r2SCAN+rVV10 run on Si(NH2)2F2 [C2/m, #12] finished: V_zz(Si) = 2.03 ×10²¹ V/m², Si quadrupolar asymmetry parameter η_Q = 0.08, V_zz(N) = -4.07 ×10²¹ V/m², N quadrupolar asymmetry parameter η_Q = 0.68, unsigned quadrupole coupling constant (QCC) of N = 2.01 MHz, highest N NQR frequency = 1.85 MHz
r2SCAN meta-GGA run on HfNbSnB [P-3m1, #164] finished: V_zz(Hf) = 13.3 ×10²¹ V/m², Hf quadrupolar asymmetry parameter η_Q = 0.00, unsigned quadrupole coupling constant (QCC) of Hf = 1082 MHz, highest Hf NQR frequency = 232 MHz, V_zz(Nb) = 0.71 ×10²¹ V/m², Nb quadrupolar asymmetry parameter η_Q = 0.00
r2SCAN meta-GGA run on ZnV2O6 [Amm2, #38] finished: V_zz(Zn) = -1.67 ×10²¹ V/m², Zn quadrupolar asymmetry parameter η_Q = 0.87, unsigned quadrupole coupling constant (QCC) of Zn = 4.93 MHz, highest Zn NQR frequency = 1.33 MHz
r2SCAN meta-GGA run on CaSc(BO3)2 [R-3, #148] finished: V_zz(O) = 2.93 ×10²¹ V/m², O quadrupolar asymmetry parameter η_Q = 0.71, unsigned quadrupole coupling constant (QCC) of O = 1.81 MHz, highest O NQR frequency = 0.503 MHz
r2SCAN meta-GGA run on LaRh2Ga9 [P6/mmm, #191] finished: V_zz(La) = -1.81 ×10²¹ V/m², La quadrupolar asymmetry parameter η_Q = 0.00, unsigned quadrupole coupling constant (QCC) of La = 9.02 MHz, highest La NQR frequency = 1.93 MHz, V_zz(Rh) = -1.05 ×10²¹ V/m², Rh quadrupolar asymmetry parameter η_Q = 0.00
r2SCAN+rVV10 run on C15H16O3S [Pc, #7] finished: V_zz(S) = -18.5 ×10²¹ V/m², S quadrupolar asymmetry parameter η_Q = 0.28, unsigned quadrupole coupling constant (QCC) of S = 31.1 MHz, highest S NQR frequency = 15.7 MHz
r2SCAN+U run on BaCu2(PO4)2 [P-1, #2] finished: V_zz(Ba) = 11.4 ×10²¹ V/m², Ba quadrupolar asymmetry parameter η_Q = 0.63, unsigned quadrupole coupling constant (QCC) of Ba = 65.0 MHz, highest Ba NQR frequency = 34.6 MHz, V_zz(Cu) = -17.3 ×10²¹ V/m², Cu quadrupolar asymmetry parameter η_Q = 0.14
r2SCAN+rVV10 run on C6H14O [C2/m, #12] finished: V_zz(O) = -18.4 ×10²¹ V/m², O quadrupolar asymmetry parameter η_Q = 0.97, unsigned quadrupole coupling constant (QCC) of O = 11.4 MHz, highest O NQR frequency = 3.03 MHz
r2SCAN meta-GGA run on Ba3Ge2 [P4/mbm, #127] finished: V_zz(Ge) = -5.96 ×10²¹ V/m², Ge quadrupolar asymmetry parameter η_Q = 0.10, unsigned quadrupole coupling constant (QCC) of Ge = 28.3 MHz, highest Ge NQR frequency = 4.70 MHz
r2SCAN meta-GGA run on ZrRhIr [P6_3/mmc, #194] finished: V_zz(Zr) = 3.11 ×10²¹ V/m², Zr quadrupolar asymmetry parameter η_Q = 0.00, unsigned quadrupole coupling constant (QCC) of Zr = 13.2 MHz, highest Zr NQR frequency = 3.97 MHz, V_zz(Rh) = 12.3 ×10²¹ V/m², Rh quadrupolar asymmetry parameter η_Q = 0.00
r2SCAN meta-GGA run on ThAs8O18 [C2/c, #15] finished: V_zz(Th) = -9.97 ×10²¹ V/m², Th quadrupolar asymmetry parameter η_Q = 0.40, unsigned quadrupole coupling constant (QCC) of Th = 750 MHz, highest Th NQR frequency = 218 MHz
r2SCAN meta-GGA run on SrYSe2F [P4/nmm] finished: V_zz(F) = 0.51 ×10²¹ V/m², F quadrupolar asymmetry parameter η_Q = 0.00
r2SCAN+rVV10 run on TlAgGa2Cl8 [R-3, #148] finished: V_zz(Tl) = -2.14 ×10²¹ V/m², Tl quadrupolar asymmetry parameter η_Q = 0.00, V_zz(Ag) = -1.01 ×10²¹ V/m², Ag quadrupolar asymmetry parameter η_Q = 0.00, V_zz(Ga) = -0.32 ×10²¹ V/m², Ga quadrupolar asymmetry parameter η_Q = 0.00
r2SCAN meta-GGA run on La2SnF8 [C2/m, #12] finished: V_zz(La) = 6.65 ×10²¹ V/m², La quadrupolar asymmetry parameter η_Q = 0.35, unsigned quadrupole coupling constant (QCC) of La = 33.1 MHz, highest La NQR frequency = 7.01 MHz, V_zz(Sn) = 6.01 ×10²¹ V/m², Sn quadrupolar asymmetry parameter η_Q = 0.36
r2SCAN meta-GGA run on La2Pd3Zn4Al [P-4m2] finished: V_zz(La) = 2.82 ×10²¹ V/m², La quadrupolar asymmetry parameter η_Q = 0.06, unsigned quadrupole coupling constant (QCC) of La = 14.0 MHz, highest La NQR frequency = 3.01 MHz, V_zz(Al) = -1.51 ×10²¹ V/m², Al quadrupolar asymmetry parameter η_Q = 0.00
r2SCAN meta-GGA run on Na2Cd2TeO6 [C2/m] finished: V_zz(Na) = -0.89 ×10²¹ V/m², Na quadrupolar asymmetry parameter η_Q = 0.46, unsigned quadrupole coupling constant (QCC) of Na = 2.24 MHz, highest Na NQR frequency = 1.16 MHz, V_zz(Cd) = 8.91 ×10²¹ V/m², Cd quadrupolar asymmetry parameter η_Q = 0.17
r2SCAN+U run on norbergite-type Fe3BO6 finished: V_zz(B) = -0.48 ×10²¹ V/m², B quadrupolar asymmetry parameter η_Q = 0.40, unsigned quadrupole coupling constant (QCC) of B = 0.469 MHz, highest B NQR frequency = 0.241 MHz
r2SCAN meta-GGA run on Sr2Pt5Si4 [Fmmm, #69] finished: V_zz(Sr) = 3.05 ×10²¹ V/m², Sr quadrupolar asymmetry parameter η_Q = 0.81, unsigned quadrupole coupling constant (QCC) of Sr = 22.5 MHz, highest Sr NQR frequency = 3.54 MHz, V_zz(Si) = -3.34 ×10²¹ V/m², Si quadrupolar asymmetry parameter η_Q = 0.60
r2SCAN meta-GGA run on MoPd3 [Pmmn, #59] finished: V_zz(Mo) = -1.07 ×10²¹ V/m², Mo quadrupolar asymmetry parameter η_Q = 0.53, unsigned quadrupole coupling constant (QCC) of Mo = 0.571 MHz, highest Mo NQR frequency = 0.163 MHz
r2SCAN meta-GGA run on Ni2RhGe [P4/mmm, #123] finished: V_zz(Ge) = 4.16 ×10²¹ V/m², Ge quadrupolar asymmetry parameter η_Q = 0.00, unsigned quadrupole coupling constant (QCC) of Ge = 19.7 MHz, highest Ge NQR frequency = 3.28 MHz
r2SCAN+U run on Ag2FeSbO6 [P2_1/c, #14] finished: V_zz(Ag) = -12.0 ×10²¹ V/m², Ag quadrupolar asymmetry parameter η_Q = 0.26, V_zz(Fe) = 4.17 ×10²¹ V/m², Fe quadrupolar asymmetry parameter η_Q = 0.62, V_zz(Sb) = 7.40 ×10²¹ V/m², Sb quadrupolar asymmetry parameter η_Q = 0.57
r2SCAN+rVV10 run on C8H16Au2N8Ni [C2/m, #12] finished: V_zz(Ni) = 6.55 ×10²¹ V/m², Ni quadrupolar asymmetry parameter η_Q = 0.04, unsigned quadrupole coupling constant (QCC) of Ni = 25.7 MHz, highest Ni NQR frequency = 12.8 MHz
r2SCAN meta-GGA run on ordered Sr0.5Ca0.5Zn [R3m, #160] finished: V_zz(Sr) = -0.22 ×10²¹ V/m², Sr quadrupolar asymmetry parameter η_Q = 0.00, unsigned quadrupole coupling constant (QCC) of Sr = 1.62 MHz, highest Sr NQR frequency = 0.270 MHz, V_zz(Ca) = 0.90 ×10²¹ V/m², Ca quadrupolar asymmetry parameter η_Q = 0.00
r2SCAN meta-GGA run on La5CS4 [I4/m, #87] finished: V_zz(C) = 1.32 ×10²¹ V/m², C quadrupolar asymmetry parameter η_Q = 0.00, V_zz(S) = 1.12 ×10²¹ V/m², S quadrupolar asymmetry parameter η_Q = 0.53, unsigned quadrupole coupling constant (QCC) of S = 1.87 MHz, highest S NQR frequency = 0.980 MHz